Calculated properties

Crystal & Case & Theory & Remark & Energy of the final state relative to the neutral dangling bond alone and HCl in the gas [eV] \\
\hline
SiO2 on Si0.5Ge0.5(001) strained to Si & Si dangling bond (backed by two Si and one Ge, a centre of the Pb family) near the interface, 0.9 Å into the Si0.5Ge0.5 from interface 1, total charge 0, reaction: Si• + HCl → Si-Cl + H & HSE06 & one path at one site in one model; the released atom ends up bonded, not free; the products have a lower arrangement; not checked against measurements & 0.30 \\